{"compound": "CoSO4·H2O", "space_group": "No. 15", "method": "r²SCAN+U", "magnetic moment [μB per atom]": 0.0}
{"compound": "TbCl2F", "space_group": "No. 15", "method": "r2SCAN meta-GGA", "remark": "4f levels left out", "energy above hull [meV/atom]": 2, "density [g/cm³]": 4.99}
{"compound": "CaMg2P2", "space_group": "No. 164", "method": "r2SCAN meta-GGA", "rms displacement along one axis at 298 K (Ca) [Å]": 0.094, "rms displacement along one axis at 298 K (Mg) [Å]": 0.091, "rms displacement along one axis at 298 K (P) [Å]": 0.082}
{"compound": "BeSnN2", "space_group": "I-42d", "method": "r2SCAN meta-GGA", "electronic permittivity": 6.12, "ionic permittivity": 5.48, "refractive index": 2.47, "birefringence": 0.045, "reflectance below the gap": 0.180, "electronic polarisability [Å³ per formula unit]": 6.63}